DFT results

We ran GGA-PBEsol on Ga$_2$Pt$_3$Sr [P6/mmm] and found that its E$_f$ is -0.87 eV/atom. When CdInAs$_2$ [P2/m] is calculated with DFT-LDA, the N(E) within ~0.2 eV of E$_F$ is 0.424 states/eV per atom and the average Fermi velocity is 6.981 10⁵ m/s. We ran GGA-PBEsol on Ru$_2$Mo$_2$VTi$_3$N$_4$ [C2] (remark: doubtful: it relaxed to a cell whose proportions differ from the given one's by over 8%) and found that its bulk modulus is 233 GPa. When GaNiPtLa [R3m] is calculated with PET-OMat-S (machine-learned potential) (remark: without LO-TO splitting), the highest-frequency Γ mode without LO–TO splitting is 214 cm^-1. We ran DFT-LDA on IrCoSi$_4$ [R$\bar{3}$m] and found that its E$_f$ is -0.55 eV/atom. We ran PET-OMat-S (machine-learned potential) on AlAu$_5$In [P4/mmm] and found that its volume is 18.9 A^3/atom. When InNaTe$_2$ [P$\bar{4}$m2] is calculated with mTASK, the calculated lowest direct bandgap is 2.006 eV. When AuIr$_2$Ti [P4/mmm] is calculated with HSE12, the calculated energy gap is 0.00 eV.